Calculated properties

YCo2P2 (space group I4/mmm); PET-OMat-S (machine-learned potential); bulk modulus: 151 GPa
In6AuPt2Pd3 (space group No. 71); r2SCAN; bulk modulus: 132 GPa
ordered MnAl0.75In0.25 (space group No. 139); PBEsol; bulk modulus: 136 GPa
ordered Sc0.25Ga0.5Al0.25N (space group No. 10); PBEsol; bulk modulus: 231 GPa
Ba5Au2O8 (space group I4/mmm); MACE-MPA-0 (machine-learned potential); bulk modulus: 70 GPa
Zn5Rb (space group No. 191); PET-MAD-S 1.6 (machine-learned potential); bulk modulus: 41 GPa
Nb3VSi2C2 (space group P3m1); PBEsol; bulk modulus: 219 GPa
CdAgAsO4 (space group No. 82); PBEsol; bulk modulus: 37 GPa
Mo7Ta (space group No. 65); EAM (force field); bulk modulus: 258 GPa
BiMg2Ca4AsSb2 (space group No. 6); PET-MAD-S 1.6 (machine-learned potential); bulk modulus: 38 GPa
Ga5ZnZr2 (space group No. 65); PET-MAD-S 1.6 (machine-learned potential); bulk modulus: 100 GPa
Ga5CoLa (space group No. 123); PET-OMat-S (machine-learned potential); bulk modulus: 75 GPa
Mg3CdSe2Te2 (space group R3m); PBEsol; bulk modulus: 42 GPa
Mo2NbTaC3 (space group No. 160); PBEsol; bulk modulus: 290 GPa
Ge2Sn4Se5Te (space group P3m1); MACE-MPA-0 (machine-learned potential); bulk modulus: 22 GPa
Sc3NiAl3Si2 (space group P-62m); PBEsol; bulk modulus: 114 GPa
In6N2P3As (space group P3m1); MACE-MPA-0 (machine-learned potential); bulk modulus: 69 GPa
AgAl2S3I (space group Cm); MACE-MPA-0+D3(BJ) (machine-learned potential); bulk modulus: 45 GPa
MgHgZn2Te4 (space group Cm); PBEsol; bulk modulus: 44 GPa
AuNi2Pt3 (space group No. 123); SevenNet-0 (machine-learned potential); bulk modulus: 199 GPa
CdCu4Sc (space group No. 216); PBEsol; bulk modulus: 130 GPa
V3In (space group Pm-3n); MACE-MPA-0 (machine-learned potential) (remark: doubtful: the cell is unstable against strain in DFT); bulk modulus: 150 GPa
CoRu7 (space group Fm-3m); PET-OMat-S (machine-learned potential); bulk modulus: 282 GPa
WNbS3Se (space group No. 156); r2SCAN+D3(BJ); bulk modulus: 58 GPa